With r²SCAN, we obtain for the (11-20) face of KPO2NH (R-3) (K termination above O) an ESS − EV (filled surface states) of 0.28 eV and an isotropic part of the surface stress tensor (positive for tension) of 0.1 N/m.
Calculations on the (012) face of Sb2S6O21 (P-1) (O (out of SbSO) termination above SO (out of SO4), 2 O, Sb (out of SbO), a half-occupied layer of O, O (out of SbO), SO, S, 3 O (out of SO4), O, 3 O, O, S2O6, SbS (out of SbSO) and SbSO) with r²SCAN+rVV10 yield an ESS − EV (filled surface states) of 0.51 eV, an energy of the lowest unoccupied surface state below the CBM of 0.46 eV and an isotropic part of the surface stress tensor (positive for tension) of 0.0 N/m.
Calculations on the (001) surface of Cs2Ni(NO3)4 (P-1) (ending in CsO over O) with r²SCAN+U yield an ESS − EV (filled surface states) of 0.16 eV and an isotropic part of the surface stress tensor (positive for tension) of 0.1 N/m.
Calculations on the (110) face of CaGaO(BO3) (Ccc2) (Ca termination above O and B) with r²SCAN yield an ESS − EV (filled surface states) of 0.30 eV and an isotropic part of the surface stress tensor (positive for tension) of 0.1 N/m.
Calculations on the (101) face of Sr2ZrO4 (Pbam) (O termination above O and Sr) with r²SCAN yield an ESS − EV (filled surface states) of 0.26 eV, an energy of the lowest unoccupied surface state below the CBM of 0.46 eV and an isotropic part of the surface stress tensor (positive for tension) of 0.0 N/m.
Calculations on the (001) surface of C6H6CuN5 (Pmmn) (ending in N over 2 C, 2 N (out of N2H2), 2 H (out of N2H2), Cu, C2H4 and 2 N) with r²SCAN+rVV10 yield an ESS − EV (filled surface states) of 0.62 eV and an isotropic part of the surface stress tensor (positive for tension) of 0.0 N/m.
Calculations on the (11-1) face of KOH·4H2O (P2_1/c) (O termination above KH3) with r²SCAN+rVV10 yield an ESS − EV (filled surface states) of 0.12 eV and an isotropic part of the surface stress tensor (positive for tension) of 0.0 N/m.
With r²SCAN+U, we obtain for the (001) surface of BaCrF5 (P212121) (ending in 2 F over BaF) an ESS − EV (filled surface states) of 0.22 eV and an isotropic part of the surface stress tensor (positive for tension) of 0.7 N/m.
With r²SCAN, we obtain for the (110) surface of spinel MgSc2Se4 (Fd-3m) (ending in half a plane of Se over half a plane of Sc, half a plane of Se and MgScSe2) an ESS − EV (filled surface states) of 0.22 eV and an isotropic part of the surface stress tensor (positive for tension) of -0.1 N/m.
Calculations on the (210) surface of rock-salt CaS (Fm-3m) (ending in half a plane of CaS over CaS) with r²SCAN yield an ESS − EV (filled surface states) of 0.17 eV and an isotropic part of the surface stress tensor (positive for tension) of 0.7 N/m.
With r²SCAN+U, we obtain for the (110) face of nickel sulphate (NiSO4) (Cmcm) (O termination above S and 2 O) an ESS − EV (filled surface states) of 0.93 eV, an energy of the lowest unoccupied surface state below the CBM of 0.24 eV and an isotropic part of the surface stress tensor (positive for tension) of 0.6 N/m.
With r²SCAN, we obtain for the (10-11) face of Cs3(B12H12)Cl (R-3m) (a half-occupied layer of Cs2Cl termination above H) an ESS − EV (filled surface states) of 0.16 eV and an isotropic part of the surface stress tensor (positive for tension) of -0.2 N/m.
With r²SCAN+rVV10, we obtain for the (101) face of Ba2TeF2 (I4/mmm) (a half-occupied layer of Te termination above F) an ESS − EV (filled surface states) of 0.60 eV and an isotropic part of the surface stress tensor (positive for tension) of -0.1 N/m.
Calculations on the (010) face of Y4GeO8 (Pnma) (O termination above O, Y and Y2GeO4) with r²SCAN yield an ESS − EV (filled surface states) of 0.15 eV, an energy of the lowest unoccupied surface state below the CBM of 0.21 eV and an isotropic part of the surface stress tensor (positive for tension) of 0.0 N/m.
With r²SCAN, we obtain for the (110) face of LaAuO3 (Pbcm) (2 O termination above La) an ESS − EV (filled surface states) of 0.35 eV and an isotropic part of the surface stress tensor (positive for tension) of -0.1 N/m.
With r²SCAN, we obtain for the (10-14) face of lithium hexafluorotantalate (LiTaF6) (R-3) (a half-occupied layer of F termination above a half-occupied layer of F and LiTaF2) an ESS − EV (filled surface states) of 0.56 eV, an energy of the lowest unoccupied surface state below the CBM of 0.16 eV and an isotropic part of the surface stress tensor (positive for tension) of 0.1 N/m.